DFT results

PBE+SOC run on WC-type NbN(11-20) surface, 5.9-Å-thick slab (remark: doubtful: it includes the strain energy of another functional's geometry) finished: γ_surf = 2.98 J m-2
PET-OMat-S (machine-learned potential) run on D0a NbNi3(100) surface, 4.2-Å-thick slab finished: γ_surf = 2.17 J m-2
PBEsol run on TlSbPBr(11-20) surface [#160], 4.0-Å-thick slab finished: γ_surf = 0.30 J m-2
PBEsol run on chalcopyrite CuInS2(110) surface [#122], 3.9-Å-thick slab (remark: doubtful: it includes the strain energy of another functional's geometry) finished: γ_surf = 0.52 J m-2
PET-OMat-S (machine-learned potential) run on GeSi2C2Sn(100) surface [#44], 6.2-Å-thick slab finished: γ_surf = 1.45 J m-2
r²SCAN run on tetragonal CsO2 [I4/mmm], (001) surface, 17.9 Å film (remark: doubtful: it includes the strain energy of another functional's geometry) finished: γ_surf = 0.13 J m-2
PBE run on cubic KBH4(110) surface [#216], 9.5-Å-thick slab finished: γ_surf = 0.20 J m-2
PBEsol+D3(BJ) run on InGa2N3 [Cmc21], (110) surface, 9.9 Å film (remark: doubtful: it includes the strain energy of another functional's geometry) finished: γ_surf = 2.06 J m-2
rSCAN run on BaHCl(100) surface [#129], 8.8-Å-thick slab (remark: doubtful: it includes the strain energy of another functional's geometry) finished: γ_surf = 0.47 J m-2
MACE-MPA-0 (machine-learned potential) run on YMnAs2 [P4/nmm], (100) surface, 7.7 Å film finished: γ_surf = 1.04 J m-2
PBE run on Al2PSb [Cm], (010) surface, 6.2 Å film finished: γ_surf = 0.66 J m-2
LDA run on FePdSi2(001) surface [#4], 4.7-Å-thick slab (remark: doubtful: it includes the strain energy of another functional's geometry) finished: γ_surf = 1.71 J m-2